{"compound": "AlB2-type ScB2", "system": "nitrogen dopant on a boron site, 1 out of 16", "method": "r²SCAN", "cell length a [Å]": 3.110, "lattice constant c [Å]": 3.533, "mean distance between the dopant and its 3 nearest neighbours [Å]": 1.831, "change in average atomic volume [%]": -1.896}